formula & space group & system & theory & calculated smallest direct gap [eV] \\
\hline
NaInI₂O₆ & Pc & +1.5% (001) biaxial strain & HSE06@PBE & 1.870 \\